Compound  System  Functional  Remark  s-like net spin within the atom's PAW radius [electrons]  Atomic p spin population (PAW sphere) [electrons]  d-projected spin population within the atomic PAW sphere [electrons]
amorphous InGaZnO4  In atom (neighbours O at 2.05, 2.10, 2.11, 2.25, 2.33 and 2.64 Å; nearest metal Zn at 3.12 Å; 3.57 Å from the defect) at interstitial H (charge 0; as H on metal; nearest metals Zn at 1.7 Å, Zn at 2.7 Å, Zn at 2.8 Å, Ga at 2.9 Å and Zn at 3.0 Å)  HSE06 on r2SCAN geometries  a learned potential made the glass; this form is never the stable one in HSE06  -0.001  -0.001  0.000